First-principles data

Zn$_{2}$Cd$_{2}$S$_{3}$Se (Cmm2), +3.6% axial strain along [010] at fixed cross-section
functional: DFT-r2SCAN
energy difference ΔE with respect to the unstrained lattice: 9.327 meV/atom
tension-positive uniaxial stress: 3.501 GPa